| Crystal | Case | Theory | Remark | Adsorption energy (negative if bound) [eV] |
|---|---|---|---|---|
| CF4 on the bare (001) surface of TiSi2 in the C54 structure | undissociated, 0.64 molecules/nm² | rev-vdW-DF2 | not checked against measurements; the thin slab distorts; the surface is metastable, as it has a lower form | -0.23 |